With r²SCAN+SOC, we obtain for Nb$_2$CAs MAX phase (geometry optimized at the r²SCAN level) a product ρλ of resistivity and mean free path (constant mean free path, along a) of 13.9 ×10⁻¹⁶ Ω m², a product ρλ of resistivity and mean free path (constant mean free path, along c) of 11.1 ×10⁻¹⁶ Ω m² and a product ρλ of resistivity and mean free path (constant mean free path, from the conductivity's mean over directions) of 12.8 ×10⁻¹⁶ Ω m². Calculations on the gas-phase dissociative ionization e⁻ + GeMe3(vinyl) → GeMe3 + C2H3⁺ + 2 e⁻ with r²SCAN-D4//ωB97X-D3(BJ) (remark: not checked against measurements) yield a thermochemical threshold energy at 0 K of 12.25 eV. With r²SCAN ΔSCF, we obtain for a Zn atom (neighbours O at 1.90, 1.91 and 1.97 Å; H at 1.78 Å; nearest metal Zn at 2.78 Å; 1.78 Å from the defect) at an O vacancy holding one H (charge +1; as H on metal; the missing O was bonded to 1 In and 3 Zn; nearest metals Zn at 1.9 Å, In at 1.9 Å, Zn at 2.0 Å, Zn at 3.1 Å and Zn at 3.2 Å) in low-density a-InGaZnO$_4$ (ρ = 4.75 g/cm³) (remark: not checked against measurements; a learned potential made the glass; without the cell's charged background, about 0.2 eV higher per unit of positive charge) a core-level Zn 2p binding-energy shift (relative to its element's mean in the defect-free film) of -0.02 eV. Calculations on the reaction GeCl$_3$(OH)(g) + e⁻ → GeCl$_2$(OH)⁻(g) + Cl(g) with PBE0-D3(BJ)//ωB97X-D3(BJ) (remark: not checked against measurements) yield a thermochemical threshold energy at 0 K of 0.40 eV. With r²SCAN on HSE06 geometries, we obtain for an O self-interstitial in cubic Y$_2$O$_3$ (charge -1, spin 1/2, about C1 symmetry, nucleus: Y with 6 O at 2.24 to 2.32 Å, 3.96 Å from the atom with the most spin) (remark: this charge is never the stable one) a net spin on the atom (in its Voronoi cell) of 0.001 electrons. Calculations on tetragonal (P42/nmc) HfO2 (clamped to the polar phase's (011) plane at -1% biaxial strain, in its own lowest orientation) with DFT-PBEsol (remark: the same calculation in r2SCAN+rVV10 missed its lab check; the tetragonal cell is distorted, and is tetragonal only on average) yield a mean static permittivity (at fixed strain) of 26.1, a static permittivity normal to the film (at fixed strain, with its fourfold axis in the film's plane) of 26.5, a lowest principal static permittivity (at fixed strain) of 19.2, a middle principal static permittivity (at fixed strain) of 26.5 and a highest principal static permittivity (at fixed strain) of 32.7. Calculations on a C atom (bonded to 2 H and 2 C) of intact adsorbed CpH on bare Ir(111) (coverage 0.98 per nm²) with r²SCAN+rVV10 yield a bond length C-H of 1.10 Å, a shortest bond length C-C of 1.51 Å, a longest bond length C-C of 1.53 Å and a height above the adsorbate-free surface's top heavy atom of 2.8 Å. With DFT-HSE06, we obtain for Ga on N's site in wurtzite GaN (P63mc) (net spin 2 μB at charge 0 and 1 μB at charge -1) a mass-weighted displacement ΔQ between the charge states (0/-1) of 1.83 amu^½ Å and a largest displacement of an atom between the charge states (0/-1) of 0.11 Å. With DFT-PBEsol, we obtain for interstitial B in rock-salt TaC (Fm-3m) (in the lowest form on its migration path) (remark: a rival form or path lies close; not checked against measurements) a relaxation volume of 7.3 Å³. Calculations on bond scission in a free SiF$_2$(OH)$_2$ molecule to form SiF$_2$(OH) and OH with B2GP-PLYP-D3(BJ)//ωB97X-D3(BJ) (remark: not checked against measurements) yield a bond dissociation energy at 0 K of 5.87 eV. Calculations on the reaction Si3H8(g) + H* → SiH3* + Si2H6(g) (exchange with a surface group; the molecule's Si atom gives one of its own H atoms to the leaving group, and takes the surface's) at a surface Si atom that is rebonded to a step on hydrogen-passivated silicon (001) 2×1 surface having SB steps with rebonded edge atoms (surface cell area 4.73 nm²) with transition-state theory on ωB97M-V//r²SCAN+rVV10 with a CCSD(T) cluster correction (remark: not checked against measurements; a lower path may exist) yield a log10 of the rate constant of crossing the barrier in s⁻¹ (from the adsorbed state, 800 °C) of 3.2 and a log10 of the rate constant of crossing the barrier in s⁻¹ (from the adsorbed state, 1000 °C) of 4.7. Calculations on N_O + H near the interface of amorphous HfO$_2$ on amorphous InGaZn$_4$O$_7$ (2.7 Å deep in a-InGaZn$_4$O$_7$, measured from interface 1) with DFT-HSE06 (remark: one site in one model; includes a wider rearrangement of the stack; the passivant doesn't stay bonded at the defect; its depth differs with its charge; not checked against measurements) yield a binding energy (positive if bound) relative to a free H atom (charge +3 before and after) of 3.43 eV and a binding energy (positive if bound) relative to a free H atom (charge +2 before and after) of 2.70 eV. With PBEsol on r²SCAN+rVV10 geometries, we obtain for rutile TiO$_2$ with 1 Ti replaced by Al and 1 by V in a supercell of 16 formula units (lowest in energy of the arrangements tried, relaxed to σ$_{ij}$ = 0, Cm space group, indexed on the ideal rutile cell with a ≤ b) (remark: not checked against measurements) a mean Born effective charge of Ti along a of 5.94 e, a mean Born effective charge of Ti along b of 5.94 e, a mean Born effective charge of Ti along c of 7.33 e, a mean Born effective charge of V along a of 7.11 e, a mean Born effective charge of V along b of 7.11 e and a mean Born effective charge of V along c of 6.00 e. Calculations on gaseous TaCl4(OEt) (name: tetrachloro(ethoxo)tantalum) with ωB97M-V//ωB97X-D3(BJ) yield a change in the cation's energy on relaxing from the neutral's geometry of -1.14 eV and a change in the anion's energy on relaxing from the neutral's geometry of -0.29 eV. With DFT-PBEsol, we obtain for GaN (wurtzite), In content 16.7% of cation sites ((0001) film, biaxial strain ε = -2%, one Ga$_{40}$In$_8$N$_{48}$ quasirandom cell, no domain walls) (remark: the same calculation in r2SCAN+rVV10 missed its lab check) a piezoelectric constant d33,f of a clamped film (along its normal) of 1.59 pm/V. Calculations on the etch step *PtCl + *Cl → PtCl2(g) (the Pt is an adatom, and takes Cl from the terrace) on Pt(111) with 3.7 Cl per nm² on its terrace (1.07 nm² cell) with rev-vdW-DF2//r²SCAN+rVV10 (remark: not checked against measurements; a higher saddle may lie on the way; its electronic state is in doubt; the open-shell product is less sure; the saddle may be that of another motion) yield an overall barrier (largest rise from any state to a later one, desorption included) of 2.99 eV. Calculations on wurtzite AlN with Mg on 8.33% of the cation sites and Ti on 8.33% of the cation sites ((0001) film at -1% biaxial strain, one quasi-random Al40Mg4Ti4N48 cell) with DFT-r2SCAN (remark: the same calculation in r2SCAN+rVV10 missed its lab check) yield an optical permittivity perpendicular to c of 4.54 and an optical permittivity along c of 4.87. Calculations on TiCl$_4$ adsorbed on the bare a-Al$_2$O$_3$ surface (a = amorphous) (coverage 0.90 per nm², reacted: split into TiCl3 (on Al and O) and Cl (on Al), 1 Ti-Cl bond opened) with ωB97M-V//r²SCAN+rVV10 (remark: not checked against measurements; one small patch, and a learned potential made the glass; other products may be lower) yield a reactive adsorption energy from the gas (negative if exothermic) of -3.13 eV. Calculations on substitutional N on the O site in amorphous In-Ga-O (In:Ga = 3:1) (site: O, original bonds: O–In 2.06 Å, O–In 2.07 Å, O–In 2.10 Å) with HISS (remark: a learned potential made the glass; not checked against measurements, and a related check on crystals missed; one site in one model) yield a reaction energy of filling the O vacancy (negative if favourable) (from ½N2, charge 0 when empty and -1 when filled, Fermi level at the conduction band minimum) of 1.06 eV and a reaction energy of filling the O vacancy (negative if favourable) (from ½N2, charge +2 when empty and -1 when filled, Fermi level at the conduction band minimum) of 1.14 eV. With r²SCAN + a Boltzmann size-effect model, we obtain for tetragonal Pd$_5$AgP (P4/mmm) (single-crystalline, (001) top surface, in-plane current with I ⟂ [100], specularity parameter p = 0 at all surfaces) (remark: not checked against measurements; its bulk resistivity comes from a calculation that missed its lab check) a square-wire resistivity at 295 K (5 nm wide) of 32.9 μΩ cm, a square-wire resistivity at 295 K (10 nm wide) of 20.8 μΩ cm and a square-wire resistivity at 295 K (20 nm wide) of 14.6 μΩ cm. Calculations on the reaction RuO4 → RuO3* + O* at a full inhibitor layer of trichloro(propyl)silane (bound by Si(nPr)Cl3 → SiC3H7Cl2* + Cl*; 2.0 per nm²), less one molecule per cell, on clean copper (111) surface (1.48 nm² surface unit cell) with rev-vdW-DF2//r²SCAN+rVV10 (remark: not checked against measurements; its electronic state is in doubt; the inhibitors move aside, over an unknown barrier) yield a transition-state energy (relative to the separated reactants) of -1.87 eV, an activation barrier (from the adsorbed state) of 0.71 eV and a shift of the transition-state energy by the inhibitor (inhibited less uninhibited surface, each at its best site) of -0.07 eV. Calculations on an antiparallel bilayer of MoSe2 in AbA CbC stacking (stacking written from the bottom layer up, anion sites capitalized) with rev-vdW-DF2 (remark: not checked against measurements; sensitive to the choice of valence shells) yield an energy relative to AbA BaB stacking of 23.36 meV per unit cell and an interlayer spacing between the facing atomic planes of 3.246 Å. With r²SCAN-D4//ωB97X-D3(BJ), we obtain for the gas-phase dissociation SiH2(SMe2) → SiH(SMe2) + H (remark: not checked against measurements) a bond dissociation energy at 0 K of 3.09 eV. Calculations on the reaction [CH3O3S]* + MoCl5 → Cl* + [CH3O3S]MoCl4 at a full inhibitor layer of methanesulfonic acid (bound by MeSO3H + OH* → CH3SO3* + H2O; 3.4 per nm²), less one molecule per cell, on amorphous SiO2 with 4.1 OH per nm² (1.45 nm² cell, gas at 10 Pa) with transition-state theory on HSE06-D3(BJ)//r²SCAN+rVV10 (remark: not checked against measurements; a higher saddle may lie on the way; from a constrained structure, not a true saddle; one patch of a glass that a learned potential made; the slab has a lower form; with estimated vibrations) yield a log10 of the net rate per site in s⁻¹, ignoring competing reactions (250 °C) of -6.0, a log10 of the net rate per site in s⁻¹, ignoring competing reactions (400 °C) of -4.9 and a log10 of the net rate per site in s⁻¹, ignoring competing reactions (550 °C) of -4.2. Calculations on the first intermediate in the aqueous cleavage of the Ge-O bond of Ge(OH)3-OSiH3 (a cluster model of SiGe's oxide) by water (3 further explicit waters, in pure water, associative path; at this point: adduct) with B3LYP-D4/C-PCM yield a Ge-O distance (bond to the leaving group) of 1.833 Å. Calculations on the dissociation of adsorbed RuO$_2$ into adsorbed RuO and adsorbed O on the Ru/Si-terminated (110) surface of CsCl-type RuSi with harmonic transition-state theory on RPBE//rev-vdW-DF2 (remark: the barrier may be too low, as DFT didn't follow the whole path; the barrier may be far too high, as the path may not begin at the reactant's lowest pose) yield a log10 of the backward rate constant in s⁻¹ (300 °C, per site at unit coverages) of 4.1 and a log10 of the reaction probability per collision from the gas (300 °C) of 0.0. Calculations on H on O's site in cubic SrTiO3 (Pm-3m) with DFT-HSE06 yield a distance from the H atom to its nearest neighbour, Ti (charge +1) of 2.07 Å and a displacement of the H atom from the lattice site (charge +1) of 0.01 Å. With DFT-r2SCAN, we obtain for an O atom (bonded to 3 In; 3.08 Å from the defect) (the lower in shift of 2 such) at an O vacancy holding one H (charge -1; as H on metal; the missing O was bonded to 3 In; nearest metals In at 2.1 Å, In at 2.4 Å, In at 2.5 Å, In at 3.2 Å and In at 3.6 Å) in glassy In$_2$O$_3$ (remark: not checked against measurements; a learned potential made the glass; it may ionize in a larger cell; metals trap two of the electrons, and in HSE06 such forms are almost never as stable as charge +1; includes a lasting rearrangement of the glass; without the cell's charged background, about 0.2 eV higher per unit of positive charge; with the core hole its sign may differ) an initial-state O 1s binding-energy shift (relative to its element's mean in the defect-free film) of -0.34 eV and an initial-state O 1s binding-energy shift (relative to the same atom without the defect) of -0.23 eV. With PBE0-D3(BJ), we obtain for gaseous ReH(CO)5 a Re-H distance (centre to ligand) of 1.726 Å, a Re-C distance (centre to ligand) of 1.989 Å, an intrinsic atomic orbital charge on the central Re of 0.39 e and a Bader charge on the central Re of 1.28 e. With r²SCAN + Boltzmann transport, we obtain for (100)-oriented cubic A15 Mo$_3$Si with one F* adsorbate per cell on its Mo/Si terminating plane (surface cell area 95 Å²) (remark: this method missed its lab check on pure metals) a diffuseness 1 - p of electron scattering (share of drift momentum lost, 0 if specular) of 0.325, an added resistivity times thickness per surface of a thick film (averaged over current directions) of 6.48 μΩ cm nm, an added resistivity times thickness per surface of a thick film (current along the less resistive of two perpendicular surface axes) of 6.35 μΩ cm nm, an added resistivity times thickness per surface of a thick film (current along the more resistive of two perpendicular surface axes) of 6.60 μΩ cm nm, a diffuse-scattering cross-section per defect of 20.7 Å² and a rise in resistivity times thickness over the clean surface's, scaled to one defect per nm² of 4.13 μΩ cm nm. With rev-vdW-DF2, we obtain for loss of one H atom from adsorbed CH$_2$CN to the surface, forming CHCN* and H*, on Si-terminated NiSi$_2$(111) (remark: this method missed its lab check) an activation barrier from the adsorbed reactant of 1.22 eV. With ωB97X-D3(BJ), we obtain for gaseous SiH3(NHtBu) (name: (tert-butylamino)silane) a zero-point energy of 4.483 eV.